Simulation summary

| Formula | Symmetry | Theory | Result |
|---|---|---|---|
| trigonal BaBe2CdH8 | No. 164 | r²SCAN | hole effective mass in the ab plane 6.2 m₀; hole effective mass along the c axis 0.96 m₀ |
| NaBaLaBr6 | P-31c | r2SCAN+rVV10 | hole effective mass in the ab plane 16 m₀; hole effective mass along the c axis 2.1 m₀ |
| C5H8LiNO4 | P1 | r2SCAN+rVV10 | hole effective mass along a direction 9° from [1−10] 2.2 m₀; hole effective mass along a direction 13° from [110] 7.4 m₀ |
| AgV2(P2O7)2 | P-1 | r2SCAN+U | hole effective mass along a direction 9° from [111] 2.1 m₀; hole effective mass m_h* at 5° from [100] 5.5 m₀ |